First-principles data

We ran PET-OMat-S (machine-learned potential) on Pt$_2$NCl in P4$_2$, #77 (+0.5% biaxial strain in the (001) plane) and found that its volume per atom is 21.4 Å³/atom. When NiCo$_2$Fe$_3$ in Cmmm, #65 (-2% biaxial strain in the (001) plane) is calculated with PBE, the a is 3.822 Å, the cell length b is 11.48 Å, the lattice parameter c is 3.119 Å, the calculated density is 8.351 g cm⁻³, the average distance from each atom to its closest neighbor is 2.456 Å and the minimum first-shell coordination distance d$_{min}$ of Fe is 2.446 Å. We ran PBEsol on HfPbIn$_2$O$_4$ in P-3m1, #164 and found that its ΔE$_f$ is -1.60 eV/atom. When Li4CuF5 in I4/mmm is calculated with PBEsol, the elastic constant C$_{33}$ is 59.68 GPa and the elastic constant C$_{44}$ is 20.56 GPa.